{"compound": "Cs2Na2CdP2", "space_group": "R-3m", "method": "DD-r²SCANH", "calculated lowest direct bandgap [eV]": 1.984}
{"compound": "AlSnO3", "space_group": "P-31m", "system": "on the lattice of AlGeO3", "method": "hybrid DFT (HSE06)", "calculated lowest direct bandgap [eV]": 4.242}
{"compound": "Sb2SnSe5", "space_group": "P1", "method": "B3PW91", "calculated lowest direct bandgap [eV]": 2.262}
{"compound": "Mg3Cd3Se2Te4", "space_group": "P3m1", "system": "-0.5% biaxial strain in the (0001) plane", "method": "GW (G₀W₀@r²SCAN)", "calculated lowest direct bandgap [eV]": 2.027}
{"compound": "In4AsP3", "space_group": "Cm", "method": "DFT (LDA)", "remark": "doubtful: the gap is so narrow that the bands may be crossed or inverted", "calculated lowest direct bandgap [eV]": 0.112}
{"compound": "KHCl2", "space_group": "C2/c", "method": "hybrid DFT (HSE06)", "calculated lowest direct bandgap [eV]": 6.977}
{"compound": "AgBS2", "space_group": "I-42d", "method": "TPSSh", "calculated lowest direct bandgap [eV]": 2.895}
{"compound": "Cs2PbBr6", "space_group": "Fm-3m", "method": "TM", "calculated lowest direct bandgap [eV]": 0.386}
{"compound": "BaSrF4", "space_group": "P4/mmm", "method": "N12-SX", "calculated lowest direct bandgap [eV]": 8.939}
{"compound": "AcInS2", "space_group": "P21/m", "method": "r²SCANh", "calculated lowest direct bandgap [eV]": 2.346}
{"compound": "RbLiGa2S4", "space_group": "I-4", "system": "+3% biaxial strain in the (100) plane", "method": "GLLB-SC", "calculated lowest direct bandgap [eV]": 4.252}
{"compound": "Ba2Sr2As2O", "space_group": "I4/mmm", "method": "r²SCAN0", "calculated lowest direct bandgap [eV]": 2.075}